First-principles data

r²SCAN predicts that Cu4BiNa2O8 (space group No. 139) (remark: the magnetic order is undecided) has a net magnetic moment of 0.07 μB/atom. r²SCAN gives CsTi18Ga6C9O6 (space group P-31m) a net magnetic moment of 0.00 μB/atom.